With WC, we obtain for SnHfSe [P4/nmm, no. 129] (remark: doubtful) a N(E) within ~0.2 eV of EF of 0.262 states/eV per atom.

With WC, we obtain for Pt2Nb [Immm, no. 71] (uniaxially strained by +1% along [010]) a N(E) within ~0.2 eV of EF of 0.543 states/eV per atom and a mean carrier speed at the Fermi energy of 6.216 10⁵ m/s.

With BEEF-vdW, we obtain for Sn2PtTi6 [P-62m, no. 189] a N(E) within ~0.2 eV of EF of 1.001 states/eV per atom.

Calculations on AlLa3 [Pm-3m, no. 221] with r2SCAN yield a N(E) within ~0.2 eV of EF of 1.317 states/eV per atom, a mean carrier speed at the Fermi energy of 3.174 10⁵ m/s, a VRH shear modulus G of 20.41 GPa, a Hill-averaged Young's modulus of 52.07 GPa, a C11 of 59.14 GPa and a C12 of 28.46 GPa.